crystal  symmetry  functional  volume [Å³/atom]
LaAlBr6  Fm-3m  LAK  40
SrBi$_{2}$S$_{6}$  P$\bar{3}$1m  mBEEF  29